* Sn2CO6 (#21), external pressure of 6 GPa: PBE mean electron mass 0.38 electron masses